First-principles data

crystal; symmetry; system; theory; remark; result
CH2NH2(ads) → CH2(ads) + NH2(ads) on Al3Ti(110) with Al termination; -; -; optB88-vdW//rev-vdW-DF2; not checked against measurements; reaction energy E_rxn, non-interacting separate adsorbates -0.82 eV
gas-phase ligand-exchange reaction AlF3 + Si2H6 → AlHF2 + SiH3SiH2F; -; -; transition-state theory with Eckart tunneling on r2SCAN-D4//ωB97X-D3(BJ); not checked against measurements; "log10 k at 100 °C (high-pressure limit, k in cm³ molecule⁻¹ s⁻¹) -17.6; log10 k at 200 °C (high-pressure limit, k in cm³ molecule⁻¹ s⁻¹) -16.7; log10 k at 300 °C (high-pressure limit, k in cm³ molecule⁻¹ s⁻¹) -16.2; log10 k at 400 °C (high-pressure limit, k in cm³ molecule⁻¹ s⁻¹) -15.8"
dissociation of adsorbed RuO(acac) into adsorbed RuO and adsorbed acetylacetonate on the (0001) surface of Ru; -; acac: acetylacetonate; RPBE//rev-vdW-DF2; "close to its periodic image, so may depend on the cell's size; the barrier may be too low, as DFT didn't follow the whole path"; reaction barrier measured from the adsorbed reactant 0.94 eV
a-In-Zn-O (cation ratio In:Zn = 1:3); -; "Zn atom (neighbours O at 1.94, 1.96 and 1.97 Å; nearest metal Zn at 2.69 Å; 2.0 Å from the defect) at an O vacancy (charge +1; the missing O was bonded to 4 Zn; nearest metals Zn at 1.7 Å, Zn at 2.0 Å, Zn at 2.4 Å, Zn at 2.5 Å and Zn at 3.4 Å)"; LAK on r2SCAN geometries; "a learned potential made the glass; this form is never the stable one in HSE06"; "site-projected s spin magnetisation (PAW sphere) 0.038 electrons; p spin population ρp inside the atom's PAW sphere 0.046 electrons; on-site d spin population (PAW sphere) 0.008 electrons"
Cu; Fm-3m; Ru-Ru pair (Ru on Cu's site), 108-site supercell, 2.42 Å apart, on lattice sites 2.53 Å apart, sharing 4 host neighbours; r2SCAN; -; Ru magnetic moment 0.00 μB
bare W(110) slab; -; "reaction [C2H6N]* + HfCp2Cl2 → Cl* + [C2H6N]Hf(C5H5)2Cl (HfCp2Cl2 = dichlorobis(cyclopentadienyl)hafnium) at a full inhibitor layer of bis(dimethylamino)dimethylsilane (bound by SiMe2(NMe2)2 → SiC4H12N* + C2H6N*; 1.3 per nm²), cell footprint 1.48 nm²"; r2SCAN+rVV10; "not checked against measurements; from a constrained structure, not a true saddle"; "TS energy relative to separated reactants 1.37 eV; Ea from the adsorbed state 1.83 eV"
amorphous InGaZnO4 generated with a cooling rate of 270 K/ps; -; "Zn atom (bonded to 4 O; 3.74 Å from the defect) at an O vacancy (charge 0; the missing O was bonded to 1 In and 2 Zn; nearest metals Zn at 1.4 Å, In at 1.7 Å, Zn at 1.8 Å, In at 3.2 Å and Zn at 3.5 Å)"; HSE06 on r2SCAN geometries; "such values missed their lab check; a learned potential made the glass; the structure isn't a minimum in HSE06"; ⁶⁷Zn quadrupole coupling constant (C_Q) 22.3 MHz
dried amorphous SiO2, with strained, exposed Si and 1.4 free OH per nm²; -; "C atom (in C2H3O2; bonded to 3 H and C) of reacted acetic acid (split into C2H3O2 (on Si) and H (on O)), coverage 0.69 per nm²"; PBEsol ΔSCF on r2SCAN+rVV10 geometries; "its lab check passed, but had no case like this; one small patch, and a learned potential made the glass; the surface is metastable, as it has a lower form; other products may be lower"; C 1s binding energy (referenced to the vacuum level of the adsorbate-free surface, calibrated to one measured line) 291.53 eV
wurtzite-structure ZnO with 33.3% of its cation sites occupied by Mg; -; (0001) epitaxial film, +3% biaxial strain, alloy modeled by one Zn32Mg16O48 SQS; PBEsol; the same calculation in HSE06 missed its lab check; calculated band gap (counting any defect levels) 1.48 eV
wurtzite GaN with Nd on 8.33% of the cation sites; -; stress-free, one quasi-random Ga44Nd4N48 cell, single domain; HSE06; the same calculation in r2SCAN+rVV10 missed its lab check; "piezoelectric coefficient d33 4.1 pm/V; piezoelectric coefficient d31 -2.0 pm/V; piezoelectric coefficient d15 -3.6 pm/V; d33,f (clamped film, along c) 2.87 pm/V"
CHCHCH* dissociation to CHCHC* + H* on the TiN(100) surface exposing both N and Ti; -; -; RPBE//rev-vdW-DF2; not checked against measurements; reaction energy E_rxn, non-interacting separate adsorbates 0.98 eV
an O vacancy with added H near the interface of amorphous Al2O3 on amorphous SiO2; -; 0.6 Å into the amorphous Al2O3 from interface 1; r2SCAN; "one site in one model; the glass itself may hold the carrier; includes a wider rearrangement of the stack; the same calculation in HSE06 missed its lab check"; (+1/-1) charge transition level above the VBM of amorphous Al2O3 3.95 eV
gaseous InMe(CF3); -; name: methyl(trifluoromethyl)indium; ωB97M-V//ωB97X-D3(BJ); -; "In 5s character of the excess-electron orbital in the relaxed anion 34 %; In 5p character of the excess-electron orbital in the relaxed anion 33 %; C 2p character of the excess-electron orbital in the relaxed anion 19 %; C 2s character of the excess-electron orbital in the relaxed anion 5 %; proportion of the added electron's orbital lying outside the occupied shells of the free atoms at the optimized anion geometry 5 %; r_rms of the extra electron's orbital in the relaxed anion 2.1 Å"
the gas-phase dissociation Mo(allyl)(CO)2⁻ → Mo(allyl)(CO)⁻ + CO; -; -; ωB97M-V//ωB97X-D3(BJ); "not checked against measurements; a ground state's spin is unsure"; E_diss at 0 K 2.51 eV
gaseous RuBr(CO)2⁺; -; singlet, cation of: bromodicarbonylruthenium; ωB97X-D3(BJ); -; "zero-point energy 0.497 eV; lowest harmonic frequency 78 cm^-1; highest harmonic frequency 2275 cm^-1"
the gas-phase reaction Al(CH3)2Cp → Al(CH2)Cp + CH4; -; -; ωB97M(2)//PBE0-D3(BJ); not checked against measurements; reaction enthalpy at 298 K 228.8 kJ mol⁻¹
orthorhombic NiSi; Pnma; one P atom captured by the Ni monovacancy; PBEsol on rescaled r2SCAN geometries; not checked against measurements; "log10 of the vacancy-to-host-atom ratio at which half of the phosphorus is trapped at 100 °C -27.5; log10 of the vacancy-to-host-atom ratio at which half of the phosphorus is trapped at 400 °C -15.5; log10 of the vacancy-to-host-atom ratio at which half of the phosphorus is trapped at 800 °C -10.0"
amorphous Hf2Si2O5N2; -; reaction Si-O + HF → Si-F + H-O of one molecule with one Si-O bond, at one 1.68 Å bond picked as typical, with the attacked Si bonded to 2 O and 2 N, and the leaving O to 1 Si and 2 Hf at angles of 92° and 127° to the bond; rev-vdW-DF2 on r2SCAN+rVV10 geometries; "not checked against measurements; a learned potential made the glass; the search is unsure in glasses with a metal"; pre-reactive complex energy relative to the separated reactants (free molecule and empty glass) -0.21 eV
(Li, Ta)-codoped w-GaN with Li on 8.33% and Ta on 8.33% of cation sites; -; zero external stress, random alloy modelled by one Ga40Li4Ta4N48 SQS; HSE06; the same calculation in r2SCAN+rVV10 missed its lab check; "high-frequency dielectric constant perpendicular to the c axis 5.34; high-frequency dielectric constant parallel to the c axis 5.58"
gas-phase reaction Co(CO)2(NO)(NH3) → Co(CO)2(NO) + NH3; -; -; a collision-limit estimate on PBE0-D3(BJ); not checked against measurements; "upper bound on log10(k∞/s⁻¹) at 200 °C 7.0; upper bound on log10(k∞/s⁻¹) at 300 °C 8.8; upper bound on log10(k∞/s⁻¹) at 400 °C 10.1"
TiH(CH3)Cl2···AlH2Cl product complex formed by gas-phase ligand exchange between Ti(CH3)Cl3 and AlH3; -; spin-zero state; ωB97X-D3(BJ); -; "Al–Cl distance (bond formed in the reaction) 2.10 Å; Al-Cl Mayer bond order (bond formed by the reaction) 1.16"
the reaction CHCHCHCHCHCH* → CHCHCHCHCHC* + H* on Co(0001); -; -; RPBE//rev-vdW-DF2; not checked against measurements; reaction energy E_rxn, non-interacting separate adsorbates 0.01 eV
electron-attachment-induced cleavage of vapor-phase RhO2 into neutral RhO and the atomic oxygen anion; -; -; ωB97M-V//ωB97X-D3(BJ); "not checked against measurements; unsure, as CCSD(T) disagrees"; Eth (thermochemical, 0 K) 2.26 eV
TS3 for Nb–O bond cleavage in NbO(OH)2-ONbO(OH)2 (Nb2O5 cluster model) by aqueous HF2⁻; -; "3 further explicit waters, etchant at 1 mol/L, a path on which the metal first binds the new group; at this point: H transfer"; ωB97M-V/SMD//B3LYP-D4; -; "Wiberg bond order (WBO) of the niobium–oxygen bond to the leaving group 0.64; IAO net charge q(Nb) of the central atom 1.88 e; charge of the departing O atom in the intrinsic atomic orbital basis -0.86 e"
gas-phase dissociation ScH2(OH)⁺ (rearranged) → ScH2 + OH⁺; -; -; ωB97M-V//ωB97X-D3(BJ); not checked against measurements; E_diss at 0 K 11.37 eV
wurtzite-structure Ga0.75Sc0.25N with 2.08% of its cation sites occupied by Y; -; stress-free, one Ga35Sc12YN48 SQS, homogeneous ferroelectric reversal along the path through the layered-hexagonal nonpolar reference; r2SCAN+rVV10; -; "spontaneous polarisation along c, taken as half the switched charge 119.9 μC/cm²; average displacement of the anions with respect to the cations 1.209 Å; effective charge per anion over the polarisation reversal path -3.00 e"
Rh(111) (clean surface); -; Xe atom (bonded to Rh of the surface) of reacted XeF2 (split into Xe (on Rh) and 2 × F (on Rh)), surface coverage 1.01 nm⁻²; PBEsol ΔSCF on r2SCAN+rVV10 geometries; "not checked against measurements; other products may be lower"; Xe 3d5/2 CLS relative to Xe coordinated to 2 F in an isolated XeF2 molecule, with the pre-adsorption surface work function added -4.48 eV
gas-phase dissociative electron attachment e⁻ + MgCl(OiPr) → MgCl + OiPr⁻; -; -; CCSD(T)//ωB97X-D3(BJ); not checked against measurements; Eth (thermochemical, 0 K) 2.42 eV
gas-phase dissociation InMe2(AsH3) → InMe(AsH3) + CH3; -; -; ωB97M-V//ωB97X-D3(BJ); not checked against measurements; bond strength (BDE, 0 K) 1.16 eV
MnP-type PtSi(010) with one O adatom per surface cell; -; periodic surface cell of 134 Å²; r2SCAN; -; d(Si–O), mean over bonds between added atoms and substrate 1.71 Å
gas-phase reaction AuMe(PF3) → AuMe + PF3; -; -; ωB97M(2)//PBE0-D3(BJ); this method missed its lab check; BDE at 298 K 145.6 kJ mol⁻¹
TiN(001)/amorphous Al2O3/TiN(001) with an excess of 5.2 O atoms nm⁻²; -; "added O atom (bonded to 1 Al at 1.87 Å and 2 Ti at 1.88 to 2.10 Å; 2.1 Å into the amorphous Al2O3 from the electrode's outer plane) at interstitial O (2.1 Å into the amorphous Al2O3 from the electrode's outer plane) in a stack"; PBEsol ΔSCF on r2SCAN geometries; "atoms' shifts narrowly missed their lab check; one small model of the interface; the stack has a lower, rebuilt form; includes a wider rearrangement of the stack; atoms move off their sites; the shift's zero is unsure by a few tenths of an eV"; "O 1s CLS vs. the mean BE 3–5.5 Å from the metal in defect-free a-Al2O3 0.02 eV; initial-state component of the O 1s CLS vs. the mean line in defect-free a-Al2O3 at 3–5.5 Å from the metal 1.22 eV; total minus initial-state O 1s binding-energy shift, both referenced to the average 3–5.5 Å from the metal in amorphous Al2O3 without the defect -1.20 eV"